| formula | space group | system | method | heat of solution of Zr on Nb's site [eV] | heat of solution of Zr on Nb's site at saturation [eV] | change of volume by one atom of Zr on Nb's site [Å³] | binding energy of Zr on Nb's site with a vacancy [eV] |
|---|---|---|---|---|---|---|---|
| C40 NbSi2 | P6222 | dilute Zr solute | DFT-r2SCAN | -1.41 | 0.56 | 5.4 | 0.11 |